{"compound": "NaCuHfSeS2", "space_group": "Cmcm", "method": "r²SCAN", "average QTAIM atomic volume of Na [Å³]": 9.9, "average QTAIM atomic volume of Cu [Å³]": 12.8, "average QTAIM atomic volume of Hf [Å³]": 12.6, "average QTAIM atomic volume of Se [Å³]": 29.4, "average QTAIM atomic volume of S [Å³]": 28.9}
{"compound": "trigonal CuInSe₂", "space_group": "No. 156", "method": "r2SCAN+rVV10", "average QTAIM atomic volume of Cu [Å³]": 15.5, "average QTAIM atomic volume of In [Å³]": 21.4, "average QTAIM atomic volume of Se [Å³]": 30.0}
{"compound": "monoclinic Ba(O₂)₃", "space_group": "No. 15", "method": "r²SCAN", "average QTAIM atomic volume of Ba [Å³]": 23.5, "average QTAIM atomic volume of O [Å³]": 15.6}
{"compound": "tetragonal BaCuF₄", "space_group": "No. 140", "method": "r2SCAN+U", "average QTAIM atomic volume of Ba [Å³]": 23.5, "average QTAIM atomic volume of Cu [Å³]": 11.7, "average QTAIM atomic volume of F [Å³]": 15.4}
{"compound": "cubic Hg₃OCl₄", "space_group": "No. 198", "method": "r²SCAN", "average QTAIM atomic volume of Hg [Å³]": 22.4, "average QTAIM atomic volume of O [Å³]": 13.8, "average QTAIM atomic volume of Cl [Å³]": 29.7}
{"compound": "trigonal CaZn₂P₂", "space_group": "No. 164", "method": "r²SCAN", "average QTAIM atomic volume of Ca [Å³]": 13.4, "average QTAIM atomic volume of Zn [Å³]": 13.9, "average QTAIM atomic volume of P [Å³]": 26.9}
{"compound": "Tl2CN2", "space_group": "P-1", "method": "r2SCAN+rVV10", "average QTAIM atomic volume of Tl [Å³]": 29.2, "average QTAIM atomic volume of C [Å³]": 6.9, "average QTAIM atomic volume of N [Å³]": 16.3}
{"compound": "orthorhombic Ba₃Sr₃Ge₄", "space_group": "No. 38", "method": "r²SCAN", "average QTAIM atomic volume of Ba [Å³]": 31.9, "average QTAIM atomic volume of Sr [Å³]": 26.9, "average QTAIM atomic volume of Ge [Å³]": 41.2}
{"compound": "orthorhombic MgNiVO(PO₄)₂", "space_group": "No. 62", "method": "r2SCAN+U", "average QTAIM atomic volume of Mg [Å³]": 5.7, "average QTAIM atomic volume of Ni [Å³]": 8.7, "average QTAIM atomic volume of V [Å³]": 7.0, "average QTAIM atomic volume of P [Å³]": 2.8, "average QTAIM atomic volume of O [Å³]": 14.6}
{"compound": "orthorhombic CaNiSn₃", "space_group": "No. 65", "method": "r²SCAN", "average QTAIM atomic volume of Ca [Å³]": 15.1, "average QTAIM atomic volume of Ni [Å³]": 17.7, "average QTAIM atomic volume of Sn [Å³]": 29.0}
{"compound": "orthorhombic Ag₂TeSe₂S", "space_group": "No. 36", "method": "r2SCAN+rVV10", "average QTAIM atomic volume of Ag [Å³]": 22.6, "average QTAIM atomic volume of Te [Å³]": 29.7, "average QTAIM atomic volume of Se [Å³]": 30.0, "average QTAIM atomic volume of S [Å³]": 28.7}
{"compound": "NiCr3(OH)6Cl2", "space_group": "R-3m", "method": "r2SCAN+U", "average QTAIM atomic volume of Ni [Å³]": 9.3, "average QTAIM atomic volume of Cr [Å³]": 11.6, "average QTAIM atomic volume of O [Å³]": 14.4, "average QTAIM atomic volume of H [Å³]": 2.1, "average QTAIM atomic volume of Cl [Å³]": 29.7}
{"compound": "monoclinic Ca₃ScHf₂P₆", "space_group": "No. 12", "method": "r²SCAN", "average QTAIM atomic volume of Ca [Å³]": 13.3, "average QTAIM atomic volume of Sc [Å³]": 10.7, "average QTAIM atomic volume of Hf [Å³]": 13.4, "average QTAIM atomic volume of P [Å³]": 29.4}
{"compound": "tetragonal La₂Sc₂Si₂C", "space_group": "No. 139", "method": "r²SCAN", "average QTAIM atomic volume of La [Å³]": 24.9, "average QTAIM atomic volume of Sc [Å³]": 10.9, "average QTAIM atomic volume of Si [Å³]": 36.1, "average QTAIM atomic volume of C [Å³]": 16.4}
{"compound": "rhombohedral Na₂MgMnCl₆", "space_group": "No. 146", "method": "r2SCAN+U", "average QTAIM atomic volume of Na [Å³]": 9.4, "average QTAIM atomic volume of Mg [Å³]": 5.6, "average QTAIM atomic volume of Mn [Å³]": 11.5, "average QTAIM atomic volume of Cl [Å³]": 31.5}
{"compound": "orthorhombic Ti₃Zn₂Sn", "space_group": "No. 65", "method": "r²SCAN", "average QTAIM atomic volume of Ti [Å³]": 12.7, "average QTAIM atomic volume of Zn [Å³]": 18.4, "average QTAIM atomic volume of Sn [Å³]": 25.7}
{"compound": "orthorhombic C₈H₈Cl₄N₄Pt", "space_group": "No. 64", "method": "r2SCAN+rVV10", "average QTAIM atomic volume of Pt [Å³]": 13.6, "average QTAIM atomic volume of C [Å³]": 9.5, "average QTAIM atomic volume of N [Å³]": 14.1, "average QTAIM atomic volume of H [Å³]": 5.3, "average QTAIM atomic volume of Cl [Å³]": 28.5}
{"compound": "tetragonal Ag₉ZnAl₂", "space_group": "No. 123", "method": "r²SCAN", "average QTAIM atomic volume of Ag [Å³]": 17.9, "average QTAIM atomic volume of Zn [Å³]": 13.9, "average QTAIM atomic volume of Al [Å³]": 11.9}
{"compound": "tetragonal YNi₂Ge₂", "space_group": "No. 129", "method": "r²SCAN", "average QTAIM atomic volume of Y [Å³]": 14.9, "average QTAIM atomic volume of Ni [Å³]": 14.4, "average QTAIM atomic volume of Ge [Å³]": 17.5}
{"compound": "monoclinic C₂₃H₁₉N₃S₂", "space_group": "No. 5", "method": "r2SCAN+rVV10", "average QTAIM atomic volume of C [Å³]": 10.1, "average QTAIM atomic volume of H [Å³]": 6.5, "average QTAIM atomic volume of N [Å³]": 15.2, "average QTAIM atomic volume of S [Å³]": 25.7}
{"compound": "ZrMo2Fe9", "space_group": "R-3m", "method": "r²SCAN", "average QTAIM atomic volume of Zr [Å³]": 13.9, "average QTAIM atomic volume of Mo [Å³]": 16.3, "average QTAIM atomic volume of Fe [Å³]": 12.6}
{"compound": "orthorhombic Zn₂NBr", "space_group": "No. 33", "method": "r²SCAN", "average QTAIM atomic volume of Zn [Å³]": 13.3, "average QTAIM atomic volume of N [Å³]": 14.1, "average QTAIM atomic volume of Br [Å³]": 31.4}
{"compound": "K4US5", "space_group": "I4", "method": "r2SCAN+rVV10", "average QTAIM atomic volume of K [Å³]": 21.2, "average QTAIM atomic volume of U [Å³]": 18.9, "average QTAIM atomic volume of S [Å³]": 35.8}
{"compound": "rhombohedral Ce₂UOs₃", "space_group": "No. 166", "method": "r²SCAN", "average QTAIM atomic volume of Ce [Å³]": 18.6, "average QTAIM atomic volume of U [Å³]": 18.7, "average QTAIM atomic volume of Os [Å³]": 20.8}